1. H-decorated Al_In defect in the near-interface region of a-Al2O3 on bixbyite In2O3(001), in bixbyite In2O3, 3.7 Å from interface 1: r²SCAN (remark: one site in one model; this method missed its lab check) O-H bond length (charge state +1) 0.974 Å, harmonic O-H stretch wavenumber (charge state +1) 3540 cm-1, anharmonic O-H stretch wavenumber (charge state +1) 3318 cm-1, harmonic O-D stretch wavenumber (charge state +1) 2577 cm-1, anharmonic O-D stretch wavenumber (charge state +1) 2460 cm-1
2. amorphous Si2N2O, reaction Si-O + HBr → Si-Br + H-O of one molecule with one Si-O bond, at one 1.62 Å bond picked for a low transition state, with the attacked Si bonded to 2 O and 2 N, and the leaving O to 2 Si at an angle of 120° to the bond: PBE0-D3(BJ) on r2SCAN+rVV10 geometries (remark: a learned potential made the glass; the attacked bond doesn't fully break; a higher saddle may lie on the way) calculated gap of the cell at Γ (at the transition state) 4.95 eV
3. rhombohedral LaAlO3 [R-3c, #167], H_i, charge -1, atom: O with 2 Al at 1.92 Å and 4 La at 2.45 to 2.95 Å, 2.1 Å from the defect: HSE06 ΔSCF on r2SCAN geometries (remark: such values missed their lab check) core-level O 1s binding-energy shift (relative to the perfect crystal) -0.39 eV
4. initially clean Cu(110) after adsorption of 8.4 Cl atoms per nm², A = 0.72 nm² per surface cell: r2SCAN+rVV10 mean Bader charge (added Cl bonded to 2 Cu) -0.51 e, mean Cl-Cu bond length (added Cl bonded to 2 Cu) 2.259 Å
5. one H atom captured in an O vacancy in a-InGaZnO_x (In:Ga:Zn = 2:1:1), sample size 24 (sites that can act as electron traps), Fermi level at EC: HISS (remark: a learned potential made the glass; not checked against measurements) share of sites whose stable charge is +1 100 %
6. SiO2 (amorphous, 4.1 surface OH per nm²), B atom (in BCl2; bonded to 2 Cl, and to O of the surface) of the adsorbed product of the step O-H* + BCl3 → O-BCl2* + HCl, surface coverage 0.69 nm⁻²: PBEsol ΔSCF on r2SCAN+rVV10 geometries (remark: its lab check passed, but had no case like this; one small patch, and a learned potential made the glass; the surface is metastable, as it has a lower form; the product may have lower forms) core-level B 1s binding energy (from the vacuum level of the adsorbate-free surface, calibrated to one measured line) 199.31 eV
7. the gas-phase ligand exchange MoO2(acac)2 + AlH3 → MoH(O)2(acac) + AlH2(acac), acac: acetylacetonate: transition-state theory with Eckart tunneling on ωB97M-V//ωB97X-D3(BJ) (remark: not checked against measurements; in ωB97M-V at 300 °C it's limited by collisions, so only an upper bound; overstated, as the saddle lies below the reactants; a second search found a slower path, over a saddle) log10 of the reaction probability per collision (100 °C, high-pressure limit) 0.0, log10 of the reaction probability per collision (200 °C, high-pressure limit) 0.0, log10 of the reaction probability per collision (300 °C, high-pressure limit) -0.1, log10 of the reaction probability per collision (400 °C, high-pressure limit) -0.6
8. gaseous SrCl2, name: strontium dichloride: r2SCAN-D4//ωB97X-D3(BJ) (remark: not checked against measurements) vertical ionization energy 9.67 eV, adiabatic ionization energy 9.02 eV, vertical electron affinity 0.96 eV, adiabatic electron affinity 1.11 eV, anion vertical detachment energy 1.22 eV